Simulation summary

[DD-PBE0 on HSE06 geometries] diamond cubic Si [Fd-3m], S–C complex (S_Si–C_i), charge +1, spin 1/2, about Cs symmetry, nucleus: Si with 1 C at 1.89 Å and 3 Si at 2.35 to 2.43 Å, 1.89 Å from the atom with the most spin (remark: the isotropic part lacks core polarization): A_iso(²⁹Si) = 18.8 MHz, silicon-29 dipolar hyperfine coupling constant (A∥ − A_iso)/2 = 0.99 MHz